First-principles data

AM05 predicts that tetragonal Ba<sub>2</sub>Al<sub>4</sub>Si<sub>3</sub>Ge (space group No. 115) has a formation energy of -0.32 eV per atom.